monoclinic barium orthotitanate, free carriers (electrons) by r2SCAN + spin-orbit coupling -> Seebeck coefficient S at room temperature and doping concentration 1e+18 cm⁻³ -522 uV/K, Seebeck coefficient S at room temperature and doping concentration 1e+19 cm⁻³ -328 uV/K, Seebeck coefficient S at room temperature and doping concentration 1e+20 cm⁻³ -165 uV/K, Seebeck coefficient S at room temperature and doping concentration 1e+21 cm⁻³ -80 uV/K
ZrP2S6 (space group P42/m), holes by r2SCAN + spin-orbit coupling -> Seebeck coefficient S at room temperature and doping concentration 1e+18 cm⁻³ 622 uV/K, Seebeck coefficient S at room temperature and doping concentration 1e+19 cm⁻³ 424 uV/K, Seebeck coefficient S at room temperature and doping concentration 1e+20 cm⁻³ 228 uV/K, Seebeck coefficient S at room temperature and doping concentration 1e+21 cm⁻³ 54 uV/K
strontium thiocyanate (space group No. 15), free carriers (electrons) by r2SCAN + spin-orbit coupling -> Seebeck coefficient S at room temperature and doping concentration 1e+18 cm⁻³ -716 uV/K, Seebeck coefficient S at room temperature and doping concentration 1e+19 cm⁻³ -518 uV/K, Seebeck coefficient S at room temperature and doping concentration 1e+20 cm⁻³ -320 uV/K, Seebeck coefficient S at room temperature and doping concentration 1e+21 cm⁻³ -127 uV/K
Zn5TeSe4 (space group No. 119), holes by r2SCAN + spin-orbit coupling -> Seebeck coefficient S at room temperature and doping concentration 1e+18 cm⁻³ 417 uV/K, Seebeck coefficient S at room temperature and doping concentration 1e+19 cm⁻³ 234 uV/K, Seebeck coefficient S at room temperature and doping concentration 1e+20 cm⁻³ 114 uV/K, Seebeck coefficient S at room temperature and doping concentration 1e+21 cm⁻³ 64 uV/K
CaAgVO4 (space group No. 62), holes by HSE06 + spin-orbit coupling -> Seebeck coefficient S at room temperature and doping concentration 1e+18 cm⁻³ 687 uV/K, Seebeck coefficient S at room temperature and doping concentration 1e+19 cm⁻³ 489 uV/K, Seebeck coefficient S at room temperature and doping concentration 1e+20 cm⁻³ 297 uV/K, Seebeck coefficient S at room temperature and doping concentration 1e+21 cm⁻³ 134 uV/K
B1 zinc(II) oxide, holes by r2SCAN + spin-orbit coupling -> Seebeck coefficient S at room temperature and doping concentration 1e+18 cm⁻³ 787 uV/K, Seebeck coefficient S at room temperature and doping concentration 1e+19 cm⁻³ 588 uV/K, Seebeck coefficient S at room temperature and doping concentration 1e+20 cm⁻³ 391 uV/K, Seebeck coefficient S at room temperature and doping concentration 1e+21 cm⁻³ 203 uV/K
BiAl2Se4 (space group No. 126), holes by HSE06 + spin-orbit coupling -> Seebeck coefficient S at room temperature and doping concentration 1e+18 cm⁻³ 708 uV/K, Seebeck coefficient S at room temperature and doping concentration 1e+19 cm⁻³ 509 uV/K, Seebeck coefficient S at room temperature and doping concentration 1e+20 cm⁻³ 312 uV/K, Seebeck coefficient S at room temperature and doping concentration 1e+21 cm⁻³ 121 uV/K
Ba2DySbO6 (space group Fm-3m), electrons by r2SCAN + spin-orbit coupling -> Seebeck coefficient S at room temperature and doping concentration 1e+18 cm⁻³ -376 uV/K, Seebeck coefficient S at room temperature and doping concentration 1e+19 cm⁻³ -188 uV/K, Seebeck coefficient S at room temperature and doping concentration 1e+20 cm⁻³ -62 uV/K, Seebeck coefficient S at room temperature and doping concentration 1e+21 cm⁻³ -37 uV/K
BaMg(SeO4)2 (space group No. 148), free carriers (electrons) by HSE06 + spin-orbit coupling -> Seebeck coefficient S at room temperature and doping concentration 1e+18 cm⁻³ -409 uV/K, Seebeck coefficient S at room temperature and doping concentration 1e+19 cm⁻³ -218 uV/K, Seebeck coefficient S at room temperature and doping concentration 1e+20 cm⁻³ -71 uV/K
YAgSi (space group No. 189), free carriers (electrons) by HSE06 + spin-orbit coupling -> Seebeck coefficient S at room temperature and doping concentration 1e+18 cm⁻³ -22 uV/K, Seebeck coefficient S at room temperature and doping concentration 1e+19 cm⁻³ -22 uV/K, Seebeck coefficient S at room temperature and doping concentration 1e+20 cm⁻³ -24 uV/K, Seebeck coefficient S at room temperature and doping concentration 1e+21 cm⁻³ -14 uV/K
Mg4B6O13 (space group No. 217), free carriers (electrons) by r2SCAN + spin-orbit coupling -> Seebeck coefficient S at room temperature and doping concentration 1e+18 cm⁻³ -430 uV/K, Seebeck coefficient S at room temperature and doping concentration 1e+19 cm⁻³ -237 uV/K, Seebeck coefficient S at room temperature and doping concentration 1e+20 cm⁻³ -83 uV/K, Seebeck coefficient S at room temperature and doping concentration 1e+21 cm⁻³ -20 uV/K
Cu2ScInO4 (space group P-3m1), electrons by r2SCAN + spin-orbit coupling (remark: The undoped crystal's own electrons and holes change the coefficient by 10 μV/K or more up to 10¹⁸ per cm³ at 900 K, and the second set's often at heavier doping and lower temperature too. Those values hang on the gap, and on giving electrons and holes the same relaxation time. r2SCAN usually makes a gap too narrow. HSE06 gives these bands a gap of 2.10 eV) -> Seebeck coefficient S at room temperature and doping concentration 1e+18 cm⁻³ -418 uV/K, Seebeck coefficient S at room temperature and doping concentration 1e+19 cm⁻³ -226 uV/K, Seebeck coefficient S at room temperature and doping concentration 1e+20 cm⁻³ -80 uV/K